Calculated properties

SnTiO₃, freestanding sheet
functional: DFT-PBEsol
ionization potential (IP): 5.38 eV

WMoS₂Te₂, freestanding sheet, both in-plane lattice constants changed by +1.2%
functional: rev-vdW-DF2
ionization potential (IP): 5.17 eV

MoTe₂, freestanding sheet, both in-plane lattice constants changed by +1%
functional: DFT-HSE06
ionization potential (IP): 5.26 eV

SrBiSe₂F, freestanding sheet, with the lattice vectors of SrBiS₂F
functional: LAK
ionization potential (IP): 5.36 eV

Ga₄Se₃S, freestanding sheet
functional: DFT-PBEsol
remark: doubtful
ionization potential (IP): 5.88 eV

InGe2SbS5, sheet
functional: DFT-PBE
remark: doubtful
ionization potential (IP): 5.53 eV

WSSe, freestanding sheet
functional: DFT-PBEsol
remark: doubtful
ionization potential (IP): 5.79 eV

InOCl, freestanding sheet, both in-plane lattice constants changed by -1.2%
functional: DFT-HSE06
ionization potential (IP): 8.68 eV

Bi₂Te₂S, freestanding sheet
functional: DFT-PBE
ionization potential (IP): 5.47 eV

CuCl₂, freestanding sheet, +3% in-plane uniaxial strain perpendicular to the shortest lattice vector, other dimensions fixed
functional: PBEsol+U
remark: doubtful: it relaxed to a cell whose proportions differ from the given one's by over 8%
ionization potential (IP): 7.03 eV

BN, freestanding sheet, both in-plane lattice constants changed by -0.75%
functional: HSE06@PBE
ionization potential (IP): 6.59 eV

GeSb₂STe₃, freestanding sheet, uniaxial strain εxx = -1.6%, x ∥ shortest lattice vector
functional: DFT-PBEsol
remark: doubtful
ionization potential (IP): 4.38 eV

PbS, freestanding sheet
functional: DFT-PBE
ionization potential (IP): 4.49 eV

Sc2BiSbSe4Te2, sheet, +1% biaxial strain in its plane
functional: DFT-PBEsol
remark: doubtful
ionization potential (IP): 4.67 eV

CdSc2Se4, sheet, on the lattice of MgSc2Se4
functional: DFT-HSE06
ionization potential (IP): 5.78 eV

ZrSnS4, sheet
functional: rVV10
ionization potential (IP): 6.68 eV

HfSe2, sheet
functional: RPBE+SOC
ionization potential (IP): 5.19 eV

InSbSeTe2, sheet, on the lattice of BiSbSeTe2
functional: DFT-HSE06
remark: doubtful
ionization potential (IP): 4.97 eV

GaSe, sheet, +1.2% biaxial strain in its plane
functional: DFT-PBEsol
ionization potential (IP): 5.81 eV

GeInSbTe4, sheet
functional: HSE06@PBE
remark: doubtful
ionization potential (IP): 5.12 eV

W2S3Se, sheet, +0.75% biaxial strain in its plane
functional: TPSS
remark: doubtful
ionization potential (IP): 5.40 eV

Ge₂SSe, freestanding sheet
functional: rev-vdW-DF2
ionization potential (IP): 4.55 eV

WTe₂, freestanding sheet, both in-plane lattice constants changed by +0.5%
functional: DFT-PBEsol
ionization potential (IP): 4.78 eV

MoWS4, sheet, +1.5% biaxial strain in its plane
functional: DFT-PBEsol
ionization potential (IP): 5.83 eV